Computed values

AlB5N6 (space group Cm), neutral N-site vacancy (V_N) (site 6 of 6), 36-atom cell, chemical potentials of the pure elements by rVV10 → formation energy 6.4 eV
Ti2Ag, slab cut parallel to the (001) plane, approximately 12 Å thick, with Zr on the outermost Ti sites by DFT-LDA → mean distance to the nearest neighbour 2.808 Å, height between the outermost atoms 10.20 Å, distance from a replaced site to the nearest atom of the rest of the film 2.967 Å
MoW2VS8 (space group Pmm2) by r²SCAN (remark: doubtful: it includes the strain energy of another functional's geometry) → energy of mixing from W3VS8 and Mo3VS8 in the Pmm2 structure -1.157 meV/atom
PdNb2Se5S, ultrathin sheet by PET-OMat-S (machine-learned potential) → formation energy -0.7 eV per atom